r²SCAN run on Ta4GaTe3SeS4 (R3m) (remark: doubtful: the cell and its end members may not have kept one structure) finished: energy of mixing ΔE_mix (reference states: Ta4GaTe4S4 and Ta4GaSe4S4, both in space group F-43m) = 6.791 meV atom⁻¹